Simulation summary

Compound & Space group & Method & Interband imaginary permittivity ε″ at 3 eV & Interband imaginary permittivity ε″ at 5 eV \\
\hline
NdGa6 & #125 & r²SCAN & 27 & 6.0 \\